Calculated properties

Within DFT-HSE06, KFe2Al3Si2O10(OH)2 [P1] is found to have a theoretical smallest direct gap of 3.79 eV.
Within G0W0@r2SCAN, Mg$_2$ZnP$_2$ (magnesium zinc phosphide) [P3m1, trigonal] is found to have a theoretical difference between the direct and fundamental G0W0 band gaps without excitonic effects of 0.48 eV.
α-cadmium chromate was studied in DFT-r2SCAN, where its modulus of rigidity equals 27 GPa and its tensile modulus equals 70 GPa.
SrAuZn2Ge [I4mm] was studied in DFT-r2SCAN, where its density ρ equals 7.91 g/cm^3, its formation energy ΔE$_{cp}$ relative to the most competing phases equals -19 meV atom⁻¹, its cohesive energy equals 2.94 eV/atom and its DOS at the Fermi level equals 0.29 per eV per atom.
Within r2SCAN+U, CsNi2F6 [Fd-3m] is found to have a density ρ of 4.62 g/cm^3 and a formation energy ΔE$_{cp}$ relative to the most competing phases of 0 meV atom⁻¹.
K3NaFe2O8 [P-3m1] was studied in PBEsol+DMFT at 600 K, paramagnetic, where its max. local √⟨m_z²⟩ (DMFT) equals 2.23 μB, its max. long-lived local moment m$_z$ (DMFT, PM phase) equals 1.63 μB and its paramagnetic DFT+DMFT gap equals 0.9 eV.
Within AFQMC on cohesion (with the RPA's size correction), K2CN2 [C2/m] is found to have an E$_{coh}$ (AFQMC) of 4.337 eV/atom and a proportion of the cohesion energy arising from correlation effects of 42 %.
barium zinc pyrophosphate [P-1, triclinic] was studied in r2SCAN0, where its theoretical band gap E$_g$ equals 7.76 eV.
Ti$_3$RhC$_2$ (titanium rhodium carbide) [P6$_3$/mmc, hexagonal] was studied in DFT (LDA), where its cell volume per atom equals 11.3 Å³ per atom.
iron orthosilicate olivine was studied in PBEsol+DMFT at 600 K, paramagnetic, where its max. local √⟨m_z²⟩ (DMFT) equals 3.90 μB, its max. long-lived local moment m$_z$ (DMFT, PM phase) equals 3.88 μB and its paramagnetic DFT+DMFT gap equals 3.4 eV.
Within PBEsol+DMFT at 600 K with a fixed double counting, ZrTiNi$_2$H$_6$ (zirconium titanium nickel hydride) [Amm2, orthorhombic] is found to have a proportion of states on the magnetic ions at the poorer edge of the DMFT band gap, defined as 0 if the gap is absent or set by a broad band of 0.00 %.
Hg$_2$CdTe$_2$Se [Imm2, orthorhombic] was studied in DFT-r2SCAN, where its formation energy equals -0.35 eV/atom.
Within DFT-r2SCAN, the (100) face of SrIr$_2$GaSi (strontium iridium gallium silicide) [P4/nmm, tetragonal] is found to have an electron work function of 3.74 eV.
Within DFT-r2SCAN, Sc2Al [P63/mmc] (remark: the magnetic order is undecided) is found to have a magnetic moment of 0.26 μB per atom.
Within DFT-r2SCAN, intermetallic Mn$_6$CoRu [Cmmm, orthorhombic] is found to have a K$_0$ of 118 GPa.
Within diffusion Monte Carlo on cohesion (with LDA's fixed nodes, against r2SCAN), BaMg2P2 [P-3m1] is found to have a change in cohesive energy on going from DFT to diffusion QMC of -0.13 eV/atom.
AlSiTe [R-3m, rhombohedral] was studied in DFT-r2SCAN, where its cell volume per atom equals 28.0 Å³ per atom.
rocksalt yttrium bismuthide [Fm-3m, cubic] was studied in r2SCAN+D4, where its density ρ equals 7.90 g/cm^3, its formation energy ΔE$_{cp}$ relative to the most competing phases equals -271 meV atom⁻¹ and its DOS at the Fermi level equals 0.11 per eV per atom.
Within DFT-r2SCAN, gittinsite (CaZrSi$_2$O$_7$) is found to have a magnetic moment of 0.00 μB per atom.
Within DFT-r2SCAN, KNbS$_2$ (potassium niobium sulfide) [P6$_3$/mmc, hexagonal] is found to have a magnetic moment of 0.00 μB per atom.
AlSI [Pca2$_1$, orthorhombic] was studied in diffusion Monte Carlo on cohesion (with LDA's fixed nodes), where its DMC cohesive energy equals 3.70 eV/atom.
orthorhombic gadolinium nickelate was studied in DFT-r2SCAN, where its density ρ equals 8.17 g/cm^3, its formation energy ΔE$_{cp}$ relative to the most competing phases equals -66 meV atom⁻¹, its cohesive energy equals 5.90 eV/atom and its DOS at the Fermi level equals 0.11 per eV per atom.
UPt3 [P63/mmc] was studied in DFT-r2SCAN, where its K$_0$ equals 205 GPa. Experiment gives it a bulk modulus of 209 GPa.
HfOsGe [P-62m] was studied in DFT-r2SCAN, where its cell volume per atom equals 16.3 Å³ per atom.